- scandium niobium silicide ScNbSi₂ (P2₁/m): r²SCAN crystallographic density D_x 4.93 g/cm^3, formation energy with respect to competing phases 58 meV/atom, cohesive energy 5.70 eV/atom, density of states at the Fermi level 0.30 per eV per atom
- barium iridium arsenide BaIrAs₃ (I4mm), (1 1 2) face: r²SCAN surface formation energy 0.57 J/m^2
- ordered SrGa₀.₅Al₀.₅ (Amm2), (0 0 1) face: r²SCAN+rVV10 surface formation energy 0.48 J/m^2
- TaNi2Te2 (Pnma): r²SCAN+rVV10 exfoliation energy 22.7 meV Å⁻²
- palladium silicide PdSi₉ (R3̄m): GGA-PBEsol computed band gap 0.00 eV
- CaCdHfS4 (P4122): r²SCAN ΔH_f -1.69 eV/atom
- vanadium oxide V₂O₅ (C2/m): r²SCAN+D4 B_0 46 GPa; vs experimental value: V2O5 (Pmmn): bulk modulus = 50 GPa
- Ta2W3Au2 (I4/mmm): GGA-PBEsol magnetization M 0.00 μ_B/atom
- calcium scandium aluminum oxide CaScAl₃O₇ (P2₁/c): HSE magnetization M 0.00 μ_B/atom
- PbIn16Se7S16 (P1): HSEsol ΔH_f -0.58 eV/atom
- tin niobium sulfide SnNb₆S₁₄ (R3): r²SCAN+rVV10 ΔH_f -1.06 eV/atom
- CaLu₃CuAu₃Si₄ (P6₃/mmc): r²SCAN crystallographic density D_x 9.43 g/cm^3, formation energy with respect to competing phases 25 meV/atom, cohesive energy 4.74 eV/atom, density of states at the Fermi level 0.21 per eV per atom
- Ti₂Nb₄N₃Cl₆ (C2/m), (0 0 1) face: r²SCAN+D4 electron work function 4.18 eV
- ordered MgBe₃Te₁.₅Se₂.₅ (Pm): r²SCAN+rVV10, without spin-orbit coupling, at 300 K electron density-of-states effective mass 0.62 m₀, hole DOS mass 0.99 m₀
- thallium tantalum oxide TlTaO₃ (R3m): r²SCAN ΔH_f -2.39 eV/atom
- niobium chromium silicide NbCrSi (P6̄2m): r²SCAN magnetization M 0.73 μ_B/atom